Calculated properties

When trigonal In3As2 in No. 164 is calculated with r²SCAN, the average DOS within approximately ±0.2 eV of the Fermi level is 0.333 states/eV per atom.